DFT results

r²SCAN predicts that Mg<sub>8</sub>CuZn<sub>2</sub> [No. 12] has an absorption of a small sphere in water (400 to 700 nm) of 6.9 μm²/μm³ and an absorption of a small sphere in water (700 to 1350 nm) of 2.2 μm²/μm³.